* Ag2CdSiSe2S2 (C2), (001) surface, ending in half a plane of Cd over Se, from the bulk band edges: HSE06 E_vac − E_CBM 4.25 eV
* CaH6S4O16 (P-1), (001) slab, outermost layer HO, subsurface O, from the bulk band edges: HSE06 E_vac − E_CBM 1.31 eV
* GaLaOSe2 (Pca21), (010) slab, outermost layer Se, subsurface Ga, from the bulk band edges: r²SCAN E_vac − E_CBM 4.88 eV
* Cs2SiAs2 (Ibam), (130) slab, outermost layer Cs, subsurface As and CsAs, from the bulk band edges: r2SCAN+rVV10 E_vac − E_CBM 0.46 eV
* Zn3HgS4 (Pmn21), (100) slab, outermost layer HgZnS2, subsurface S, from the bulk band edges: HSE06 E_vac − E_CBM 4.03 eV
* keutschite (Cu2AgAsS4), (102) slab, outermost layer S, subsurface AgCu2AsS2, from the bulk band edges: HSE06 E_vac − E_CBM 4.95 eV
* rock-salt PbSe (Fm-3m), (210) surface, ending in PbSe over PbSe, from the bulk band edges: r2SCAN+rVV10 E_vac − E_CBM 3.96 eV [measured: PbSe (Fm-3m): electron affinity = 4.2 eV]
* RbBa2N15 (P2/c), (210) slab, outermost layer 3 N, subsurface 2 N, 3 N and RbBa2N3, from the bulk band edges: r²SCAN E_vac − E_CBM 1.69 eV
* MgSrAsF (P4/nmm), (100) slab, outermost layer MgSrAsF, subsurface MgSrAsF, from the bulk band edges: r²SCAN E_vac − E_CBM 2.14 eV
* MgCa4S5 (Immm), (105) slab, outermost layer MgCa4S5, subsurface MgCa4S5, from the bulk band edges: r²SCAN E_vac − E_CBM 2.16 eV
* RbNiCl3 (P63/mmc), (10-10) surface, ending in Rb over Cl, from the bulk band edges: r2SCAN+U E_vac − E_CBM 2.93 eV
* BiGaPt2Ti2 (I-42d), (112) slab, outermost layer half a plane of Ti, subsurface Ti and Pt, from the bulk band edges: r²SCAN E_vac − E_CBM 2.81 eV
* fibrous red phosphorus (P-1), (-221) slab, outermost layer P (out of 6 P), subsurface 3 P (out of 7 P), 4 P, 4 P (out of 7 P), 5 P (out of 6 P) and 8 P, from the bulk band edges: r2SCAN+rVV10 E_vac − E_CBM 3.95 eV
* C10H14CdN4O4 (P-1), (001) slab, outermost layer H, subsurface H and H, from the bulk band edges: r2SCAN+rVV10 E_vac − E_CBM 1.03 eV
* Tl6TeO6 (R-3), (01-12) surface, ending in TlO over Tl, from the bulk band edges: HSE06 E_vac − E_CBM 2.56 eV
* In4Ba3O9 (R32), (10-11) slab, outermost layer 2 O, subsurface Ba, from the bulk band edges: r²SCAN E_vac − E_CBM 2.89 eV
* Ba3Si4 (P42/mnm), (100) slab, outermost layer Si, subsurface 3 Si, Ba and 4 Ba, from the bulk band edges: HSE06 E_vac − E_CBM 3.64 eV
* Sc2Si9B36C (Cm), (20-1) slab, outermost layer half a plane of Sc, subsurface Si3B3C, from the bulk band edges: HSE06 E_vac − E_CBM 4.12 eV
* alpha-bismuth tetratitanate, (100) slab, outermost layer half a plane of BiO, subsurface half a plane of O, half a plane of O, half a plane of BiO and Ti, from the bulk band edges: HSE06 E_vac − E_CBM 3.40 eV
* gamma-boron, (010) slab, outermost layer B (out of 3 B), subsurface 2 B (out of 3 B), 2 B, 2 B, 2 B, 2 B, 3 B, 3 B and 2 B, from the bulk band edges: r²SCAN E_vac − E_CBM 4.37 eV
* tin(II) monofluorophosphate (P21/c), (10-2) slab, outermost layer F (out of OF), subsurface O (out of OF) and O, from the bulk band edges: r2SCAN+rVV10 E_vac − E_CBM 3.29 eV
* barium tetraborate (Pnma), (001) slab, outermost layer BaB2O3 (out of BaB4O3), subsurface 2 B (out of BaB4O3), 4 O, 4 O, BaB4O3 and BaB4O3, from the bulk band edges: HSE06 E_vac − E_CBM -1.98 eV
* clinopyroxene calcium magnesium metasilicate, (010) slab, outermost layer half a plane of O, subsurface Ca, from the bulk band edges: r²SCAN E_vac − E_CBM 1.70 eV
* copper aluminum ditelluride (I-42d), (110) slab, outermost layer CuAlTe2, subsurface CuAlTe2, from the bulk band edges: HSE06 E_vac − E_CBM 3.15 eV